DFT-r2SCAN run on Pd at the coincidence interface of Cu(111) with C-terminated 3C-SiC(-1-1-1), one solute atom per 0.72 nm², matched at 13:9 surface cells, rotated by 13.9°, SiC strained by -1.4% and -1.4% (remark: this method missed its lab check; an idealized interface, with no sites tried inside the SiC; includes a transfer of charge that parted faces wouldn't have) finished: change in ideal work of separation per segregant atom, Rice-Wang thermodynamic model, segregant on the SiC fracture surface (negative if embrittling) = 0.89 eV, change in work of separation per unit area, solute on the SiC fracture surface = 0.20 J/m2
r2SCAN on HSE06 geometries run on baddeleyite-type hafnia, Al_{Hf}-Y_{Hf} complex, charge -1, spin 1/2, about C1 symmetry, nucleus: O with 3 Hf at 2.04 to 2.13 Å, 4.9 Å from the atom with the most spin (remark: this charge is never the stable one; in a test radical the isotropic part was over 25% off the all-electron value) finished: isotropic hyperfine parameter a for ¹⁷O = -4.05 MHz, axial component of the ¹⁷O hyperfine tensor, (A∥ − A_iso)/2 = -3.13 MHz
RPBE run on Pt segregated at the Σ5 (210)[001] symmetric tilt grain boundary in fcc Cu, areal solute density 1/0.86 nm⁻² (remark: only its sign in r2SCAN was checked against measurements) finished: solute-induced change in the work of separation per solute atom in the Rice-Wang model, solute staying where cleavage leaves it (negative = embrittling) = 0.55 eV
HSE06+D3(BJ) run on an O vacancy near the interface of amorphous HfO2 on monolayer WSe2, 4.6 Å into the amorphous HfO2 from interface 1, at a site bonded to 4 Hf (remark: one site in one model; this method missed its lab check) finished: isotropic Hf-177 hyperfine coupling constant of the atom with the largest spin density, charge state +1 = 141.4 MHz
LAK on r2SCAN geometries run on a-InGaZnO (In:Ga:Zn = 1:4:1), Ga atom (neighbours O at 1.83, 1.85, 1.87 and 1.91 Å; nearest metal Ga at 3.19 Å; 2.42 Å from the defect) at interstitial H (charge +1; as a hydroxyl; nearest metals Ga at 2.3 Å, Zn at 2.3 Å, Ga at 2.4 Å, Ga at 2.5 Å and In at 2.8 Å) (remark: such values missed their lab check; a learned potential made the glass) finished: gallium-71 quadrupolar coupling C_Q = 19.7 MHz, quadrupolar asymmetry parameter ηQ = 0.55
ωB97X-D3(BJ) run on gaseous Mn(SiH3)(CO)5⁺, doublet, cation of: pentacarbonyl(silyl)manganese finished: Hirshfeld spin population per carbonyl ligand (minimum value) = -0.02, maximum Hirshfeld spin population on a single CO ligand = 0.05
CCSD(T)//ωB97X-D3(BJ) run on gas-phase dissociative electron attachment e⁻ + Se(NH2)(NHtBu) → Se(NHtBu)⁻ + NH2 (remark: not checked against measurements) finished: thermodynamic threshold (T = 0 K) = 0.78 eV
harmonic transition-state theory on optB88-vdW//rev-vdW-DF2 run on CH₃CH₂I* dissociation to CH₂CH₂I* + H* on CH₂CHCHCH₂/Ru(0001) with 2.0 CH₂CHCHCH₂ species/nm², in-plane cell area 1.02 nm² (remark: the same calculation in rev-vdW-DF2 missed its lab check on clean surfaces' barriers; the saddle is mainly another motion than the bond's breaking; further bonds break past the saddle) finished: log₁₀ of the forward rate constant kf (s⁻¹) at 200 °C = 11.0, log₁₀ of the forward rate constant kf (s⁻¹) at 300 °C = 11.2, log₁₀ of the forward rate constant kf (s⁻¹) at 400 °C = 11.4
HSE06 + one-dimensional multiphonon theory run on monoclinic zirconium dioxide, Nb_{Zr} defect, net spin moment: 0 μB for charge +1, 1 μB for charge 0 (remark: near or past the s-wave limit, so it only shows fast capture; such values missed their lab check badly, and real capture can be far faster) finished: direct MPE electron capture cross section at 300 K (initial charge +1) = 4.2e-14 cm², direct MPE electron capture cross section at 150 K (initial charge +1) = 6.8e-14 cm², direct MPE electron capture cross section at 450 K (initial charge +1) = 3.7e-14 cm², direct multiphonon electron capture coefficient at 300 K for the defect in charge state +1 = 2.8e-07 cm³/s, local Arrhenius activation energy of the electron-capture cross-section σn at about 300 K, trap charge +1 before capture = -0.01 eV
DFT-r2SCAN run on cobalt disilicide (Fm3̄m, No. 225), free-standing (110) slab, 1.13 nm thick,, 6 atomic planes, ordered array of 5 N adatoms per nm² on the upper surface, at 300 K, current flow in the [001] direction (remark: not checked against measurements; the adsorbed layer is unstable against desorbing as molecules) finished: Sharvin conductance per unit width with EF shifted by -0.2 eV = 5.63 G₀/nm, Sharvin conductance per unit width with EF shifted by -0.1 eV = 5.53 G₀/nm, Sharvin conductance per unit width with EF shifted by +0.1 eV = 7.21 G₀/nm, Sharvin conductance per unit width with EF shifted by +0.2 eV = 7.22 G₀/nm
rev-vdW-DF2 run on CH₂CHCHCHCHCH ring adsorbed on Ir(100) finished: smallest bond length between C of the adsorbate and Ir of the surface = 2.13 Å, longest C–C bond in the adsorbed species = 1.52 Å
HSE06 on r2SCAN+rVV10 geometries run on layered hexagonal phase of GaN containing beryllium at 25% and tin at 25% of the cation sites, constrained to stay flat, fully relaxed, single Ga₂₄Be₁₂Sn₁₂N₄₈ SQS (remark: not checked against measurements) finished: relative energy with respect to the wurtzite phase = 353.8 meV per formula unit
PBEsol on HSE06 geometries run on alpha-aluminum oxide (R3̄c, No. 167), substitutional vanadium on the Al site, charge +1, spin 1/2, about C1 symmetry, nucleus: Al with 6 O at 1.83 to 2.00 Å, 2.83 Å from the atom with the most spin finished: local spin population from Voronoi analysis = 0.004 electrons
PBEsol ΔSCF on r2SCAN+rVV10 geometries run on bare Ge(100) in the p(2×2) buckled-dimer reconstruction, N atom (in C8H24N4Ta; bonded to 2 C and Ta, and to Ge of the surface) of the adsorbed product of the step Ta(NMe2)5 → Ta(NMe2)4* + NMe2*, adsorbed at an areal density of 0.78/nm² (remark: its lab check passed, but had no case like this; the product may have lower forms) finished: EB(N 1s) (adsorbate-free surface E_vac = 0, calibrated to one experimental line) = 404.34 eV
DFT-r2SCAN run on silicon carbide (P6₃mc, No. 186), Li interstitial at the Si-core 90° basal Shockley partial dislocation, 4H polytype, Burgers vector 1/3⟨1-100⟩, line along ⟨11-20⟩, glide plane (0001), core structure: glide set, with the double-period reconstruction, one defect per 12.3 Å of line (remark: this method missed its lab check in Si) finished: defect–dislocation interaction energy at defect charge q = +1, with attraction counted as positive = 0.55 eV
ωB97X-D3(BJ) run on insertion reaction W(CH₃)₆ + SiCl₂ → W(SiCl₂CH₃)(CH₃)₅ in the gas phase finished: first reactant's reacting W–C bond length = 2.13 Å, Mayer bond order (MBO) of the reactive W–C bond in the first reactant = 1.09, Hirshfeld atomic charge on tungsten in reactant 1 = 0.64 e
r2SCAN+rVV10 run on Si2Cl6 adsorbed on bare AlN(10-10), coverage 1.08 per nm², intact (remark: at best metastable, as a reacted form is lower in r2SCAN+rVV10) finished: E_def,surf = 0.08 eV, adsorbate contribution to the deformation energy = 0.35 eV, ΔE_int of the deformed adsorbate and slab = -1.51 eV, Ec^nl contribution to E_ads = -0.58 eV
one-shot HSE06 on r2SCAN+rVV10 orbitals and geometries run on free-standing (1̄11) slab of monoclinic (P21/c) ZrO₂ with 6 cation layers, Zr-site Sm doping at mid-thickness, 2 Sm and 1 vacant O site per 44 Å² of film, uncapped (remark: not checked against measurements) finished: solution energy of Sm taking up bixbyite Sm₂O₃ and giving off monoclinic ZrO₂ = 0.719 eV per Sm
r2SCAN ΔSCF on HSE06 geometries run on Al₂O₃/In₀.₅Ga₀.₅As(110) interface, As atom (bonded to 2 Ga at 2.44 to 2.47 Å and 1 In at 2.63 Å; 1.6 Å from the defect's centre; 0.6 Å into the In0.5Ga0.5As from the interface) at an As dangling bond (backed by two Ga and one In) with added F (charge -2; 1.7 Å into the In0.5Ga0.5As from the interface) in a stack (remark: atoms' shifts narrowly missed their lab check; one small model of the interface; the alloy is an ordered stand-in; the passivant doesn't stay bonded at the defect; the defect has rebonded away from its first site) finished: As 3d core-level shift relative to the mean binding energy inside defect-free In₀.₅Ga₀.₅As = -0.84 eV
r2SCAN with semicore states run on a-InGaZnO (In:Ga:Zn = 1:2:1), O atom (bonded to 1 Ga and 3 Zn at 1.85 to 2.21 Å), defect-free quenched configuration #8 (remark: such values missed their lab check; a learned potential made the glass) finished: ¹⁷O quadrupolar coupling constant C_Q = -2.90 MHz
rev-vdW-DF2 run on TiCpCl3 adsorbed on Al-terminated γ-TiAl(110) precovered with 3.7 CH3CH(CH2)CH3 per nm², in-plane cell area 1.37 nm² (remark: this method missed its lab check on clean surfaces; the surface itself rearranges; may include a further rebuilding of the surface; it binds differently on the clean surface) finished: change in adsorption energy relative to the clean surface (positive = weaker binding) = 0.41 eV
DFT-r2SCAN run on Cl diffusion along the coincidence interface of Cu(111) with Ta-terminated trigonal Ta2N(0001), matched at 13:9 surface cells, rotated by 13.9°, Ta2N strained by -1.2% and -1.2% (remark: this method missed its lab check; an idealized interface) finished: [1̄01] diffusion activation energy, migration plus any defect formation = 1.81 eV, [12̄1] diffusion activation energy, migration plus any defect formation = 1.81 eV, activation energy difference relative to bulk diffusion, along the easiest direction = 0.37 eV, segregation-corrected activation energy difference, Qgb + E_seg − Q_bulk (easiest direction) = -0.57 eV
PBEsol on HSE06 geometries run on rutile SnO2 (P42/mnm), Pd on Sn's site, charge +1, spin 1/2, about C2v symmetry, nucleus: Pd with 6 O at 1.95 to 2.00 Å, part of the defect, 1.95 Å from the atom with the most spin finished: local spin population from Voronoi analysis = 0.236 electrons
harmonic transition-state theory on RPBE//rev-vdW-DF2 run on decomposition of NiCl₂* to NiCl* + Cl* over Ni/Si-terminated NiSi(111) in the presence of coadsorbed N(CH₃)₂ (3.5 nm⁻²), in-plane cell area 1.16 nm² (remark: the layer rearranges into a higher form than its reference, and a lower one may exist) finished: log10 of the backward rate constant in site⁻¹ s⁻¹ at 300 °C and unit coverages = -1.4, log10 of the reactive sticking coefficient at 300 °C, neglecting site blocking by the layer = 0.0